Calculated properties

crystal & symmetry & case & method & result & expt. \\
\hline
Bi$_{2}$Te$_{3}$ & R-3m, rhombohedral & 2D form, thickness of 3 layers & HSE06 & ionization potential 5.14 eV & Bi2Te3 (R-3m): ionisation energy 5.3 eV (photoemission threshold) \\
RuCoSi2 & P4/mmm & (110) surface, 6.2 Å film & PBE & surface energy 1.16 J/m² & - \\